Calculations on SrZn2AlSi [I4mm] with OFR2 yield a density of states within about 0.4 eV of the Fermi energy of 0.242 states/eV per atom.
Calculations on Nb2Sn [I4/mmm] with MACE-MPA-0 (machine-learned potential) yield an elastic stiffness coefficient c44 of 78.41 GPa, a VRH Poisson's ratio of 0.305, a vL (polycrystal) of 5.485 km s⁻¹, a polycrystalline shear wave velocity of 2.905 km s⁻¹ and a Debye characteristic temperature from elastic data of 359.7 K.
With DFT (PBEsol), we obtain for a Mn(Ti) center (4-fold site) in Ti8C4N [R-3m, #166] (1 in 16) a lattice parameter along the a axis of 6.008 Å, a cell parameter along the c axis of 14.45 Å, an avg. dopant–NN distance (4 neighbors) of 1.999 Å and a per-atom volume change ΔV/V0 of -2.046 %.
With DFT (r2SCAN), we obtain for ScFe4P2(001) surface [P42/mnm, #136] (7.0 Å film) a density of states within about 0.2 eV of the Fermi energy of 0.424 states/eV per atom, an electron spin polarization in an energy window around EF of -36.51 % and a largest local spin magnetic moment μ_spin of 2.877 μB.
With r²SCAN+D3(BJ), we obtain for Fe substituting for In (3-fold site) in In3Se4 [R-3m] (1 in 12) (remark: doubtful: the run may have ended in a false, metastable or unconverged electronic or spin state) an avg. dopant–NN distance (3 neighbors) of 2.455 Å.
With optB88-vdW, we obtain for Sb substituting for As in MgSiPAs [I212121] (1 in 10) (remark: doubtful: it includes the strain energy of another functional's geometry) a ΔE_sub of 0.82 eV.
With sX-LDA, we obtain for Sr2CdO3(001) surface [Immm, #71] (10.4 Å film) a calculated Eg^dir of 2.083 eV.
With hybrid DFT (HSE06), we obtain for a Ca(Pd)[0] center in Ca2Pd6Sn [P-3, #147] (27-atom cell, from the pure elements) (remark: doubtful: it includes the strain energy of another functional's geometry) a defect formation energy of 0.47 eV.
With HSE12s, we obtain for Cd substituting for In (6-fold site) in LaPdIn4 [P21/m] (1 in 16) a density of states within about 0.4 eV of the Fermi energy of 0.295 states/eV per atom.
With SOGGA11, we obtain for an In(Zn) center in ordered Zr0.5Ti0.5Zn2 [F-43m, #216] (1 in 16) a density of states within about 0.4 eV of the Fermi energy of 0.846 states/eV per atom, an electron spin polarization in an energy window around EF of -10.84 %, a net spin magnetic moment per cell of 6.221 μB and a largest local spin magnetic moment μ_spin of 1.033 μB.
Calculations on the (0001) surface of NiCu2 [P-3m1] (6.1 Å film) with DFT (PBEsol) yield a calculated energy gap of 0.00 eV.
Calculations on Zr5MoRh4(110) surface [P4/mmm, #123] (4.7 Å film) with rMS-RPBEl (remark: doubtful) yield a density of states within about 0.2 eV of the Fermi energy of 0.931 states/eV per atom.